Simulation summary

According to GW (G0W0@PBE), AlBPSb (P3m1) has a theoretical minimum direct energy gap of 1.827 eV. According to DFT-PBEsol, B1 SrS (+0.75% isotropic strain within the (001) plane) has a theoretical minimum direct energy gap of 2.786 eV. As measured, unstrained SrS (NaCl structure, Fm-3m) has a smallest direct gap of 4.83 eV (2 K, at X).